{"formula": "a 4-layer stack of WS2 in AbA BaB AcA CaC stacking", "case": "sites lettered from the bottom, anions in capitals", "xc": "DFT-LDA", "remark": "not checked against measurements; the LDA lacks long-range dispersion", "interlayer binding energy Eb per interface [meV Å⁻²]": 12.49}